Computed values

Calculations on B3 K1 O9 Sr4 (Ama2, no. 40) with DFT-r2SCAN yield a shear modulus of 44 GPa and a Young's modulus of 113 GPa.
Calculations on NiFeGaO4 (nickel iron gallium oxide) (P4122, no. 91) with DFT-r2SCAN yield a mass density of 5.75 g/cm3, a decomposition energy ΔE_d (compound minus competing phases) of 37 meV atom⁻¹ and a cohesive energy of 5.05 eV/atom.
With r2SCAN0, we obtain for O28 Si7 Tc1 Y8 (Cm, no. 8) a cell volume per atom of 13.1 Å³/atom.
With DFT-r2SCAN, we obtain for sodium orthotitanate (Cmcm, no. 63) a bulk modulus B of 64 GPa.
With r2SCAN+rVV10, we obtain for B3 C16 Cu1 N16 Zn2 (Cm, no. 8) a net spin moment of 0.00 μB per atom.
With DFT-r2SCAN, we obtain for the (011) surface of La6Pt2N (lanthanum platinum nitride) (P21/c, no. 14) a surface energy σ of 0.86 J m⁻².
Calculations on an In1 Sb3 Se6(10-17) slab (R3m, no. 160) with r2SCAN+rVV10 yield a surface energy σ of 0.41 J m⁻².
With r2SCAN+U, we obtain for the (001) surface of SrV4O9 (strontium vanadium oxide) (P4/n, no. 85) a cation-site H2O adsorption energy of -0.81 eV, a cation-site NH3 adsorption energy of -0.81 eV and a ΔΔE_ads(H2O − NH3) at a metal/metalloid ion site of -0.01 eV.
Calculations on Cl1 S1 Sr1 (Cmce, no. 64) with an estimate of Ce³⁺'s light (r2SCAN+U ΔSCF and a learned potential's force constants, scaled to measurement) yield an estimated Ce³⁺ 5d–4f photoluminescence (PL) energy of 2.74 eV.
With G0W0 with the Wannier-Mott model (from r2SCAN), we obtain for As1 Ge3 K1 P2 (Pmc21, no. 26) (remark: estimated for the indirect exciton, with the direct one at 2.10 eV, and with the binding by the Wannier-Mott model) a calculated G0W0+BSE optical gap of 1.81 eV.
Calculations on Fe11Si5 (iron silicide) (I4/mmm, no. 139) with DFT-r2SCAN yield a mass density of 7.38 g/cm3, a decomposition energy ΔE_d (compound minus competing phases) of 62 meV atom⁻¹, a cohesive energy of 4.84 eV/atom and a N(E_F) of 0.50 per eV per atom.
With r2SCAN+rVV10, we obtain for LaTh2As3 (lanthanum thorium arsenide) (Immm, no. 71) a ΔE_f of -1.69 eV/atom.